Simulation summary

Task: estimate the DFT-r2SCAN result for TiAl (P4/mmm) (L10 structure, in tension along [001], other stresses relaxed) (remark: not checked against measurements; approximate; only a few wavevectors were tested).
Answer: true stress at the first instability (an elastic one) 22.1 GPa and engineering tensile strain at the first instability 18.9 %

Task: estimate the DFT-r2SCAN result for cubic aluminum (Fm-3m) (under equibiaxial tensile strain in the (100) plane, relaxed along the normal).
Answer: distance between the Al-Al neighbours that the load stretches most (at 0% biaxial strain) 2.820 Å, distance between the Al-Al neighbours that the load stretches most (at 0.8% biaxial strain) 2.843 Å, distance between the Al-Al neighbours that the load stretches most (at 2% biaxial strain) 2.876 Å, distance between the Al-Al neighbours that the load stretches most (at 4% biaxial strain) 2.933 Å, distance between the Al-Al neighbours that the load stretches most (at 6% biaxial strain) 2.989 Å and distance between the Al-Al neighbours that the load stretches most (at 8% biaxial strain) 3.046 Å

Task: estimate the ωB97X-D3(BJ) result for the gas-phase addition Nb((CH3)3CN)(N(CH3)2)3 + SiH4 → NbH(SiH3NC(CH3)3)(N(CH3)2)3.
Answer: Hirshfeld charge on the Nb in the product 0.76 e and Hirshfeld charge on the Si in the product 0.29 e

Task: estimate the transition-state theory on ωB97M-V//r2SCAN+rVV10 result for the reaction MoO2Cl* + H2 → MoHOCl(OH)* on hydroxylated monoclinic ZrO2(-111), with 4.5 bridging OH per nm², carrying the product of O-H* + MoO2Cl2 → O-MoO2Cl* + HCl (10 Pa gas pressure, 1.33 nm² cell) (remark: not checked against measurements; the precursor's own reaction is doubtful; with estimated vibrations).
Answer: log10 of the rate constant of the reaction from the adsorbed state in s⁻¹ (250 °C) -6.2

Q: What does transition-state theory on optB88-vdW//r2SCAN+rVV10 give for the reaction C3H7Cl2OSi* + H* → C3H8Cl2OSi at a full inhibitor layer of trichloro(propyl)silane (bound by Si(nPr)Cl3 + H* → SiC3H7Cl2* + HCl; 2.5 per nm²) on amorphous HfO2 surface bearing 6.7 OH groups per nm² (A = 1.19 nm² per cell) (remark: r2SCAN+rVV10 missed its lab check on layers' densities and losses; one patch of a glass that a learned potential made)?
A: The Arrhenius activation energy of the forward reaction (250 °C) is 1.01 eV, the log10 of the rate constant of the forward reaction in s⁻¹ (250 °C) is 2.8, the log10 of the reverse rate constant in s⁻¹ (250 °C) is 12.7, the Arrhenius activation energy of desorption of the gaseous product (250 °C) is 1.55 eV and the log10 of the rate constant of desorption of the gaseous product in s⁻¹ (250 °C) is 4.0.

Q: What does r2SCAN+rVV10 give for the reaction O-H* + TiBr4 → O-TiBr3* + HBr at a full inhibitor layer of (dimethylamino)trimethylsilane (bound by SiMe3(NMe2) + H* → SiC3H9* + C2H7N; 0.7 per nm²) on SiOCH, modeled as methylated amorphous SiO2 with 2.8 Si-CH3 and 1.4 OH per nm² (A = 1.45 nm² per cell) (remark: not checked against measurements; one patch of a glass that a learned potential made; the slab may have a lower form)?
A: The transition-state energy (relative to the separated reactants) is 0.53 eV, the activation barrier (from the adsorbed state) is 1.04 eV, the shift of the transition-state energy by the inhibitor (inhibited less uninhibited surface, each at its best site) is 0.56 eV, the reaction energy (from the separated reactants to the adsorbed products) is 0.04 eV and the reaction energy (from the separated reactants to the separated products) is 0.45 eV.

Task: estimate the rev-vdW-DF2//r2SCAN+rVV10 result for the reaction Hf(OiPr)4 → Hf(OiPr)3* + OiPr* (Hf(OiPr)4 = tetraisopropoxohafnium) at a full inhibitor layer of (dimethylamino)trimethylsilane (bound by SiMe3(NMe2) → SiC5H14N* + ½ H2; 2.0 per nm²) on bare W(110) (1.48 nm² cell) (remark: not checked against measurements; the inhibitors move aside, over an unknown barrier).
Answer: transition-state energy (relative to the separated reactants) 2.43 eV, activation barrier (from the adsorbed state) 3.16 eV and shift of the transition-state energy by the inhibitor (inhibited less uninhibited surface, each at its best site) 5.33 eV

Task: estimate the ωB97M-V//PBE0-D3(BJ) result for the gas-phase reaction TiCp(NMe2)3 + H2O → Ti(NMe2)3(OH) + CpH (remark: not checked against measurements).
Answer: reaction enthalpy at 298 K 1.1 kJ/mol, Gibbs energy of reaction at 298 K and 1 bar -17 kJ/mol, Gibbs energy of reaction at 500 K and 1 bar -28 kJ/mol and Gibbs energy of reaction at 700 K and 1 bar -39 kJ/mol

Task: estimate the transition-state theory on CCSD(T)//PBE0-D3(BJ) result for the gas-phase reaction MoCl6 + NH3 → MoCl5(NH2) + HCl (remark: not checked against measurements; the barrier from the reactants' complex may be much higher).
Answer: log10 of the rate per molecule in s⁻¹ under 100 Pa of the co-reactant (200 °C) -2.5, log10 of the rate per molecule in s⁻¹ under 100 Pa of the co-reactant (300 °C) -1.5 and log10 of the rate per molecule in s⁻¹ under 100 Pa of the co-reactant (400 °C) -0.7

Q: What does r2SCAN with semicore states give for an O atom (bonded to 4 In at 2.17 to 2.35 Å) in amorphous In-Ga-Zn oxide (In:Ga:Zn = 4:2:3) (defect-free, quenched sample 2) (remark: such values missed their lab check; a learned potential made the glass; the sign means little, as η is near 1)?
A: The quadrupole coupling C_Q of ¹⁷O is -2.73 MHz.

Task: estimate the B3LYP-D4/C-PCM with no outer waters result for Hf(C6H5O2)(OH)(H2O)5²⁺ (aq) (dodecahedral, singlet, ligand bound by 1 phenolic O and 1 phenolic OH, protonated at coordinated phenolic O; ligand, in any protonation state: catecholate).
Answer: O-H bond length of the most positive H 0.972 Å, zero-point energy 619.3 kJ/mol and coordination number of Hf 8

Task: estimate the PBEsol on r2SCAN geometries result for one impact of a neutral 15 eV Ar atom on bare Si(100), with buckled dimers (p(2×2)) (incident along the normal, on a line that passes 1.79 Å from Si at the top and 0.84 Å from Si 1.4 Å below the top, slab at 0 K) (remark: not checked against measurements; one trajectory, not a mean; too near zero to tell its sign).
Answer: lasting energy change (of the relaxed slab and whatever left it, at rest, over the untouched slab and the free projectile) -0.13 eV

Task: estimate the rev-vdW-DF2 result for acac* + N2H4* → Hacac* + NH2NH* on Ru(10-11) (Hacac: acetylacetone (enol), acac: acetylacetonate) (remark: the barrier may be too low, as DFT didn't follow the whole path).
Answer: N-H distance in the transition state (breaking bond) 1.77 Å, O-H distance in the transition state (forming bond) 1.02 Å, magnitude of the transition state's imaginary frequency (rigid slab) 62 cm-1, net Bader charge on the adsorbate in the transition state -1.05 e and zero-point correction to the forward barrier -0.05 eV

Task: estimate the DFT-r2SCAN result for carbon interstitial in the asymmetric 61.9° (1 -5 5)/(-7 -1 1) coincidence boundary (Σ17) of bcc molybdenum (MLFF-screened site, rank 54 out of 64 counting from the most stable, areal solute concentration 0.71 atoms/nm²).
Answer: shortest C-Mo distance 2.06 Å, Bader charge of the C solute -1.47 e and Voronoi volume of the C solute 10.9 Å³

Q: What does r2SCAN+rVV10//rev-vdW-DF2 give for MoO2Cl2 adsorbed on Si-terminated tetragonal MoSi2(112) precovered with 4.8 Cl per nm² (1.24 nm² cell) (remark: the same calculation in rev-vdW-DF2 missed its lab check on clean surfaces; the surface itself rearranges; the layer rearranges into a higher form than its reference, and a lower one may exist; an adsorbed state may be short-lived)?
A: The change in adsorption energy from the clean surface (positive if weaker) is 1.45 eV.

Q: What does r2SCAN+rVV10//rev-vdW-DF2 give for the elementary step Al(N(CH3)2)(Cp)* → Al(N(CH3)2)* + (Cp)* on the mixed Al/Sc termination of Al3Sc(111) (remark: this method puts whole depositions too far uphill)?
A: The reaction energy (each species adsorbed separately) is -0.36 eV.

Task: estimate the transition-state theory with Eckart tunneling on PW6B95-D3(BJ)//ωB97X-D3(BJ) result for the gas-phase reaction SiCl(CH3)3 + cyclo[NHSiH2NHSiH2] → Si(CH3)3(NHSiH2NHSiH2Cl) (second reactant: a molecular model of a silazane ring of two Si; surface modeled: silicon nitride) (remark: not checked against measurements; a structure keeps a stray imaginary mode).
Answer: log10 of the rate constant in cm³ molecule⁻¹ s⁻¹ (100 °C, high-pressure limit) -27.7, log10 of the rate constant in cm³ molecule⁻¹ s⁻¹ (200 °C, high-pressure limit) -25.2, log10 of the rate constant in cm³ molecule⁻¹ s⁻¹ (300 °C, high-pressure limit) -23.5 and log10 of the rate constant in cm³ molecule⁻¹ s⁻¹ (400 °C, high-pressure limit) -22.3

Task: estimate the r2SCAN+rVV10//rev-vdW-DF2 result for a CH3CH2CH3 surface species on ScSi(010) with Sc and Si in the topmost layer (axis lengths c < a < b) (remark: the same calculation in rev-vdW-DF2 missed its lab check; the program warned about an electronic state).
Answer: adsorption energy (negative if bound) -0.57 eV and formation energy (against CH4(g) and H2(g)) 0.94 eV

Task: estimate the r2SCAN-D4//ωB97X-D3(BJ) result for the gas-phase EI fragmentation InF2Cl + e⁻ → [InF2]⁺ + Cl + 2e⁻ (remark: not checked against measurements).
Answer: thermochemical threshold energy at 0 K 12.62 eV

Task: estimate the rev-vdW-DF2 result for SiHCl3 on Co/Si-terminated CoSi2(110) (remark: some starts fell apart, so it may be short-lived).
Answer: shortest bond from adsorbate Cl to surface Co 2.57 Å, longest Cl-Si bond length within the adsorbate 2.09 Å and Si-H bond length within the adsorbate 1.48 Å

Task: estimate the HSE06 (partly with r2SCAN force constants) + T-matrix and Boltzmann transport result for a Bi_As center in gallium arsenide (neutral charge state, defect density 1×10²⁰ cm⁻³) (remark: the same calculation in r2SCAN missed its lab check).
Answer: reduction of the lattice thermal conductivity at 300 K 45 % and added thermal resistivity at 300 K 17 m K/kW

Q: What does HSE06 on r2SCAN geometries give for an extra lanthanum atom in CH2-bridged organosilicate glass (SiCOH) with a CH2 bridge fraction of 0.25 (Fermi level in the centre of the gap) (remark: not checked against measurements; the glass is a bond-switching model)?
A: The most stable charge state is 1 e.

Q: What does DFT-HSE06 give for O vacancy in the vicinity of the a-In2O3/a-HfO2 interface (0.0 Å from interface 1 on the amorphous HfO2 side) (remark: one site in one model; shallow levels aren't counted; a lower structure may be missing)?
A: The stable charge across the gap of amorphous In2O3 is 2 e.

Q: What does DFT-r2SCAN give for the In_Ga-H_i associate in β-gallium oxide (C2/m) (charge +1, at a 6-fold site of Ga, C1 symmetry, atom: the defect's H, with 1 O as neighbours)?
A: The single-atom (Einstein) wavenumber (stiffest axis, with all other atoms held) is 3032 cm-1, the single-atom (Einstein) wavenumber (middle axis, with all other atoms held) is 1192 cm-1 and the single-atom (Einstein) wavenumber (softest axis, with all other atoms held) is 776 cm-1.